| Compound | Space group | System | Method | Remark | Result | measured |
|---|---|---|---|---|---|---|
| tetragonal lead titanate | - | O-site Cl (Cl_{O}) (next to 1 Ti), on 1 of 18 sublattice sites | rev-vdW-DF2 | doubtful: the moment doesn't fit the electron count, so bands are partly filled on this k-mesh | total spin moment per cell 0.695 μ_B; maximum site-projected spin moment 0.275 μ_B | - |
| rhombohedral antimony triiodide | - | Sb-site Pb (Pb_{Sb}), doped at 1 in 8, biaxially strained by -0.5% in the (0001) plane | LDA | doubtful: it includes the strain energy of another functional's geometry | substitutional energy 0.0 eV | - |
| W2MoGe6 | C222 | - | PET-MAD-S 1.6 (machine-learned potential) | - | heat of formation 0.1 eV per atom | - |
| magnesium oxide | - | (1 1 0)-oriented surface, film 4.5 angstroms in thickness | HSEsol | - | calculated lowest direct bandgap 2.593 eV | bulk MgO (Fm-3m): band gap 8.0 eV (probably optical gap) |
| CdHgSTe | R3m | Te-site Sb (Sb_{Te}), on 1 of 7 sublattice sites | PBE | - | calculated energy of the lowest unoccupied state relative to the highest occupied state 0.000 eV | - |
| zircon-type thorium germanate | - | - | r2SCAN+D3(BJ) | - | calculated maximum gap around the Fermi energy 4.705 eV; calculated energy of the lowest unoccupied state relative to the highest occupied state 4.705 eV | - |
| HfTiSi4 | Amm2 | Si-site Al (Al_{Si}) (site 3 of 4), 12.5% Al doping | PBE | - | near-Fermi-level density of states (DOS, window half-width ≈ 0.4 eV) 0.265 states/eV per atom | - |
| TaNbMo2S8 | - | two-dimensional structure | r2SCAN | - | work function 6.1 eV | - |